DFT results

DFT-PBEsol predicts that tetragonal Zr₂Ta₂NbAl₁₅ (P4/mmm) has a formation energy of -0.37 eV per atom.
r²SCAN+U gives monoclinic La₃CuO₆ (P2/m) a formation energy of -3.03 eV per atom.
DFT (r2SCAN) predicts that hexagonal ZrWNi₆ (P-6m2) has a formation energy of -0.22 eV per atom.
DFT (r2SCAN) gives tetragonal Ta₂Ga (I4/mmm) a formation energy of -0.15 eV per atom.
DFT-PBEsol gives orthorhombic Zr₃Te (Amm2) a formation energy of -0.37 eV per atom.
DFT (r2SCAN) predicts that trigonal ZnCr₄AsS₄ (P3m1) has a formation energy of -0.74 eV per atom.
DFT (r2SCAN) gives WC-type ruthenium monoboride a formation energy of -0.36 eV per atom.
DFT (r2SCAN) gives TaW3C4 (P-6m2) a formation energy of -0.19 eV per atom.
In experiments on SrTiO3 (Pm-3m), the formation enthalpy is -1680.7 kJ/mol, or -3.4839 eV/atom (298 K). DFT-PBEsol gives tetragonal strontium titanium oxide a formation energy of -3.25 eV per atom.
Experimentally, CuAl2 (I4/mcm) has a formation enthalpy of -40.2 kJ/mol, or -0.139 eV/atom (θ). DFT (r2SCAN) gives C16 copper dialuminide a formation energy of -0.16 eV per atom.
DFT (r2SCAN) gives tetragonal Ta₃Ru (P4/mmm) a formation energy of -0.31 eV per atom.
DFT (r2SCAN) gives hexagonal Mn₂Fe₃Si (P6₃/mmc) a formation energy of -0.12 eV per atom.
DFT (r2SCAN) predicts that tetragonal Cu₂Mg₃S₄ (P4₂/nmc) has a formation energy of -1.12 eV per atom.
DFT (r2SCAN) predicts that hexagonal ZrTa₂B₆ (P6/mmm) has a formation energy of -0.82 eV per atom.
DFT (r2SCAN) predicts that tetragonal YPaC₂ (I4₁/amd) has a formation energy of -0.57 eV per atom.
DFT (r2SCAN) gives cubic Er₂RuIr (Fm-3m) a formation energy of -0.77 eV per atom.